Calculated properties

We ran r2SCAN+rVV10 on Fm-3m Cs2PbCl6(111) on P63/mmc BN(0001) and found that its work of separation is 0.269 J/m^2, its shortest interfacial contact distance is 3.36 angstrom and its interfacial dipole energy is 0.119 eV.
We ran r2SCAN with HSE06 band edges on a film of Tb on Ga₂AsSb(001) (remark: this method failed a lab check: a barrier's change between two contacts on one III–V crystal; this method failed a lab check: a barrier's change between two nitrides or other such compounds on Si or Ge; 4f levels left out) and found that its Schottky barrier height for electrons is -0.239 eV and its Schottky barrier height for holes is 0.650 eV.
When an Y₂MoO₆(100)/Cu₃NbS₄(100) junction, lattice match 2 is calculated with r2SCAN+rVV10 with HSE06 band edges, the valence band lineup (Y₂MoO₆ measured from Cu₃NbS₄) is -1.29 eV and the conduction band lineup (Y₂MoO₆ measured from Cu₃NbS₄) is -0.534 eV.
We ran r2SCAN+rVV10 with HSE06 band edges on ErSb(100) on top of InGaAs₂(100) [zincblende (110)] (remark: this method failed a lab check: a barrier's change between two metals on one substrate; 4f levels left out) and found that its Schottky barrier height for electrons is 0.118 eV and its Schottky barrier height for holes is 0.441 eV.
When Al₀.₁₈₇₅Ga₀.₈₁₂₅As₀.₂₅P₀.₇₅/AlGaP (75% Al), strained to GaP (001) is calculated with HSE06+SOC, the conduction band lineup (Al₀.₇₅Ga₀.₂₅P measured from Al₀.₁₈₇₅Ga₀.₈₁₂₅As₀.₂₅P₀.₇₅) is -0.347 eV, the valence band lineup (Al₀.₁₈₇₅Ga₀.₈₁₂₅As₀.₂₅P₀.₇₅ measured from Al₀.₇₅Ga₀.₂₅P) is 0.547 eV, the calculated bandgap of Al₀.₁₈₇₅Ga₀.₈₁₂₅As₀.₂₅P₀.₇₅ is 2.01 eV and the calculated bandgap of Al₀.₇₅Ga₀.₂₅P is 2.21 eV.
We ran r2SCAN+rVV10 on a TiNBr/PtSe₂ van der Waals heterostructure and found that its interlayer adhesion energy is 12.0 meV/Å^2, its vertical distance between the layers is 3.48 angstrom and its interface dipole potential step is -0.0623 eV.
We ran r2SCAN+rVV10 with HSE06 band edges on Imm2 SrSi6N8(100) on Fm-3m CaO(100) and found that its valence band lineup (SrSi₆N₈ measured from CaO) is 1.68 eV and its conduction band lineup (SrSi₆N₈ measured from CaO) is 0.812 eV.
We ran r2SCAN+rVV10 on an Al(111)/RbLaO₂(0001) junction and found that its shortest interfacial contact distance is 3.83 angstrom and its interfacial dipole energy is 2.35 eV.
When Pt(111) on Nb2O5(110) (B-type pentoxide structure) is calculated with r2SCAN+rVV10 (remark: this method failed a lab check: a work of adhesion's change between two substrates), the work of separation is 1.07 J/m^2, the effective work of adhesion min(W_sep, 2γ_metal) is 1.07 J/m^2 and the contact angle θ is 119 deg.
When an AlInAs₂(112) [zincblende (110)]/MoSe₂(0001) junction is calculated with r2SCAN+rVV10 with HSE06 band edges, the valence band lineup (AlInAs₂ measured from MoSe₂) is 0.0726 eV and the conduction band lineup (AlInAs₂ measured from MoSe₂) is 0.0694 eV.
When Im-3m W(110) on I-42d CuInSe2(101) is calculated with r2SCAN+rVV10 with HSE06 band edges (remark: this method failed a lab check: a barrier's change between two metals on one substrate), the Schottky barrier height for electrons is 8.37e-05 eV and the Schottky barrier height for holes is 0.741 eV.
When P63/m Sr3GaN3(0001) on Fm-3m CdF2(111) is calculated with r2SCAN+rVV10, the work of separation is 1.55 J/m^2, the shortest interfacial contact distance is 2.22 angstrom and the interfacial dipole energy is -2.19 eV.